Computed values

DFT (r2SCAN) gives an O atom (bonded to 1 In, 1 Ga and 2 Zn; 2.49 Å from the defect) at an O vacancy holding two H (charge +2; as one H on metal and a hydroxyl; the missing O was bonded to 3 Ga; nearest metals Ga at 1.6 Å, Ga at 2.1 Å, Ga at 2.7 Å, Ga at 2.9 Å and In at 3.4 Å) in amorphous InGaZnO₄ generated with a cooling rate of 3 K/ps (remark: not checked against measurements; a learned potential made the glass; includes a lasting rearrangement of the glass; without the cell's charged background, about 0.2 eV higher per unit of positive charge; with the core hole its sign may differ) a ΔEB(O 1s, initial state) with respect to the pristine-film O average of 0.24 eV and an initial-state O 1s core-level binding energy shift relative to the same atom in the defect-free structure of -0.02 eV. DFT (r2SCAN) gives an O atom (bonded to 2 In and 2 Ga; 2.82 Å from the defect) at an O vacancy holding one H (charge -1; as H on metal; the missing O was bonded to 3 In and 1 Zn; nearest metals In at 2.2 Å, In at 2.2 Å, Zn at 2.3 Å, In at 2.3 Å and Ga at 3.2 Å) in amorphous mixed oxide of indium, gallium and zinc in the atomic proportions 4:2:3 (remark: not checked against measurements; a learned potential made the glass; it may ionize in a larger cell; metals trap two of the electrons, and in HSE06 such forms are almost never as stable as charge +1; without the cell's charged background, about 0.2 eV higher per unit of positive charge; with the core hole its sign may differ) a ΔEB(O 1s, initial state) with respect to the pristine-film O average of 0.57 eV and an initial-state O 1s core-level binding energy shift relative to the same atom in the defect-free structure of 0.38 eV. DFT (r2SCAN) predicts that an O atom (bonded to 1 In, 1 Ga and 1 Zn; 3.27 Å from the defect) at interstitial H (charge +1; as a hydroxyl; nearest metals In at 2.6 Å, In at 2.7 Å, In at 2.7 Å, Zn at 2.8 Å and Ga at 3.2 Å) in amorphous mixed oxide of indium, gallium and zinc in the atomic proportions 2:1:1 (remark: not checked against measurements; a learned potential made the glass; without the cell's charged background, about 0.2 eV higher per unit of positive charge; with the core hole its sign may differ) has a ΔEB(O 1s, initial state) with respect to the pristine-film O average of 0.15 eV and an initial-state O 1s core-level binding energy shift relative to the same atom in the defect-free structure of 0.09 eV. DFT (r2SCAN) gives an O atom (bonded to 2 In and 1 Zn; 3.24 Å from the defect) at an O vacancy (charge 0; the missing O was bonded to 1 In, 1 Ga and 1 Zn; nearest metals Zn at 1.7 Å, In at 1.8 Å, Ga at 2.4 Å, Zn at 2.9 Å and In at 3.2 Å) in amorphous mixed oxide of indium, gallium and zinc in the atomic proportions 2:1:2 (remark: not checked against measurements; a learned potential made the glass; with the core hole its sign may differ) a ΔEB(O 1s, initial state) with respect to the pristine-film O average of -0.40 eV and an initial-state O 1s core-level binding energy shift relative to the same atom in the defect-free structure of 0.10 eV. DFT (r2SCAN) gives an O atom (bonded to 3 In and 1 Zn; 3.83 Å from the defect) at an O vacancy holding one H (charge -1; as H on metal; the missing O was bonded to 4 In; nearest metals In at 1.7 Å, In at 2.2 Å, In at 2.3 Å, In at 2.6 Å and In at 3.7 Å) in amorphous mixed oxide of indium, gallium and zinc in the atomic proportions 5:1:6 (remark: not checked against measurements; a learned potential made the glass; it may ionize in a larger cell; metals trap two of the electrons, and in HSE06 such forms are almost never as stable as charge +1; without the cell's charged background, about 0.2 eV higher per unit of positive charge; with the core hole its sign may differ) a ΔEB(O 1s, initial state) with respect to the pristine-film O average of 0.50 eV and an initial-state O 1s core-level binding energy shift relative to the same atom in the defect-free structure of -0.10 eV. DFT (r2SCAN) predicts that an O atom (bonded to 1 In and 2 Ga; to 1 In and 3 Ga without the defect; 2.10 Å from the defect) at an O vacancy (charge +2; the missing O was bonded to 3 In and 1 Ga; nearest metals In at 2.2 Å, Ga at 2.3 Å, In at 2.5 Å, In at 2.6 Å and Ga at 3.8 Å) in amorphous indium gallium oxide with an atomic In:Ga ratio of 1:1 (remark: not checked against measurements; a learned potential made the glass; without the cell's charged background, about 0.2 eV higher per unit of positive charge; with the core hole its sign may differ) has a ΔEB(O 1s, initial state) with respect to the pristine-film O average of 0.29 eV and an initial-state O 1s core-level binding energy shift relative to the same atom in the defect-free structure of 0.41 eV. DFT (r2SCAN) predicts that an O atom (bonded to 4 In; 3.67 Å from the defect) at interstitial H (charge +1; as a hydroxyl; nearest metals Zn at 2.7 Å, In at 2.7 Å, In at 2.9 Å, Zn at 3.0 Å and In at 3.2 Å) in amorphous In-Zn oxide (In:Zn = 2:1) (remark: not checked against measurements; a learned potential made the glass; without the cell's charged background, about 0.2 eV higher per unit of positive charge; with the core hole its sign may differ) has a ΔEB(O 1s, initial state) with respect to the pristine-film O average of 0.01 eV and an initial-state O 1s core-level binding energy shift relative to the same atom in the defect-free structure of 0.20 eV. DFT (r2SCAN) predicts that an O atom (neighbours Zn at 1.92 Å (which has 4 O), In at 2.13 Å (5 O), Ga at 2.16 Å (4 O), In at 2.21 Å (6 O); 2.45 Å from the defect) at an O vacancy (charge 0; the missing O was bonded to 2 Ga and 1 Zn; nearest metals Ga at 1.6 Å, Ga at 1.6 Å, Zn at 2.4 Å, Zn at 3.2 Å and Zn at 3.6 Å) in amorphous In-Ga-Zn oxide (In:Ga:Zn = 1:1:2) (remark: not checked against measurements; a learned potential made the glass; with the core hole its sign may differ) has a ΔEB(O 1s, initial state) with respect to the pristine-film O average of 0.49 eV and an initial-state O 1s core-level binding energy shift relative to the same atom in the defect-free structure of 0.52 eV. DFT (r2SCAN) gives an O atom (bonded to 3 In; 3.06 Å from the defect) at an O vacancy (charge 0; the missing O was bonded to 3 In; nearest metals In at 1.7 Å, In at 2.1 Å, In at 2.3 Å, In at 3.3 Å and In at 4.0 Å) in non-crystalline In₂O₃ (remark: not checked against measurements; a learned potential made the glass; the structure isn't a minimum in HSE06; it may ionize in a larger cell; with the core hole its sign may differ) a ΔEB(O 1s, initial state) with respect to the pristine-film O average of -0.11 eV and an initial-state O 1s core-level binding energy shift relative to the same atom in the defect-free structure of -0.01 eV. DFT (r2SCAN) predicts that an O atom (bonded to 2 Ga and 1 Zn; 2.89 Å from the defect) at interstitial H (charge +1; as a hydroxyl; nearest metals Zn at 2.2 Å, Ga at 2.5 Å, Ga at 2.8 Å, Zn at 2.8 Å and In at 3.0 Å) in amorphous mixed oxide of indium, gallium and zinc in the atomic proportions 3:1:2 (remark: not checked against measurements; a learned potential made the glass; without the cell's charged background, about 0.2 eV higher per unit of positive charge; with the core hole its sign may differ) has a ΔEB(O 1s, initial state) with respect to the pristine-film O average of -0.12 eV and an initial-state O 1s core-level binding energy shift relative to the same atom in the defect-free structure of 0.02 eV. DFT (r2SCAN) gives an O atom (bonded to 4 In; 2.92 Å from the defect) (the higher in shift of 2 such) at an O vacancy holding two H (charge +2; as one H on metal and a hydroxyl; the missing O was bonded to 4 In; nearest metals In at 2.1 Å, In at 2.2 Å, In at 2.3 Å, In at 2.3 Å and In at 3.4 Å) in amorphous mixed oxide of indium, gallium and zinc in the atomic proportions 10:1:1 (remark: not checked against measurements; a learned potential made the glass; without the cell's charged background, about 0.2 eV higher per unit of positive charge; with the core hole its sign may differ) a ΔEB(O 1s, initial state) with respect to the pristine-film O average of 0.40 eV and an initial-state O 1s core-level binding energy shift relative to the same atom in the defect-free structure of 0.13 eV. DFT (r2SCAN) predicts that an O atom (bonded to 2 In and 2 Zn; 3.40 Å from the defect) at interstitial H (charge -1; as a hydroxyl; nearest metals Zn at 2.4 Å, Zn at 2.6 Å, Zn at 2.7 Å, Zn at 2.7 Å and Zn at 2.9 Å) in amorphous In-Zn oxide (In:Zn = 1:1) (remark: not checked against measurements; a learned potential made the glass; it may ionize in a larger cell; metals trap two of the electrons, and in HSE06 such forms are almost never as stable as charge +1; includes a lasting rearrangement of the glass; without the cell's charged background, about 0.2 eV higher per unit of positive charge; with the core hole its sign may differ) has a ΔEB(O 1s, initial state) with respect to the pristine-film O average of -0.34 eV and an initial-state O 1s core-level binding energy shift relative to the same atom in the defect-free structure of -0.19 eV. DFT (r2SCAN) gives an O atom (of a hydroxyl; neighbours Ga at 1.92 Å (which has 5 O), In at 2.14 Å (6 O), In at 2.25 Å (6 O); H at 1.021 Å; 1.02 Å from the defect) at interstitial H (charge +1; as a hydroxyl; nearest metals Ga at 2.4 Å, In at 2.5 Å, Ga at 2.5 Å, In at 2.5 Å and In at 2.6 Å) in amorphous indium gallium oxide with an atomic In:Ga ratio of 3:1 (remark: not checked against measurements; a learned potential made the glass; the structure isn't a minimum in HSE06; without the cell's charged background, about 0.2 eV higher per unit of positive charge; with the core hole its sign may differ) a ΔEB(O 1s, initial state) with respect to the pristine-film O average of 0.67 eV and an initial-state O 1s core-level binding energy shift relative to the same atom in the defect-free structure of 1.66 eV. DFT (r2SCAN) gives an O atom (bonded to 4 Zn; 3.63 Å from the defect) at an O vacancy holding two H (charge 0; as two H on metals; the missing O was bonded to 4 Zn; nearest metals Zn at 1.9 Å, Zn at 2.0 Å, Zn at 2.1 Å, Zn at 2.1 Å and Zn at 3.7 Å) in amorphous mixed oxide of indium, gallium and zinc in the atomic proportions 1:1:4 (remark: not checked against measurements; a learned potential made the glass; includes a lasting rearrangement of the glass; with the core hole its sign may differ) a ΔEB(O 1s, initial state) with respect to the pristine-film O average of -0.12 eV and an initial-state O 1s core-level binding energy shift relative to the same atom in the defect-free structure of -0.16 eV. DFT (r2SCAN) gives an O atom (bonded to 3 Ga; 3.30 Å from the defect) at an O vacancy (charge 0; the missing O was bonded to 3 Ga; nearest metals Ga at 1.4 Å, Ga at 1.6 Å, Ga at 2.1 Å, Ga at 3.0 Å and Ga at 3.4 Å) in non-crystalline Ga₂O₃ (remark: not checked against measurements; a learned potential made the glass; with the core hole its sign may differ) a ΔEB(O 1s, initial state) with respect to the pristine-film O average of 0.70 eV and an initial-state O 1s core-level binding energy shift relative to the same atom in the defect-free structure of 0.06 eV. DFT (r2SCAN) gives an O atom (bonded to 3 Zn; 2.97 Å from the defect) at an O vacancy holding one H (charge +1; as H on metal; the missing O was bonded to 4 Zn; nearest metals Zn at 1.7 Å, Zn at 2.0 Å, Zn at 2.4 Å, Zn at 2.6 Å and Zn at 3.4 Å) in amorphous indium zinc oxide with an atomic In:Zn ratio of 1:3 (remark: not checked against measurements; a learned potential made the glass; includes a lasting rearrangement of the glass; without the cell's charged background, about 0.2 eV higher per unit of positive charge; with the core hole its sign may differ) a ΔEB(O 1s, initial state) with respect to the pristine-film O average of -0.65 eV and an initial-state O 1s core-level binding energy shift relative to the same atom in the defect-free structure of -0.15 eV.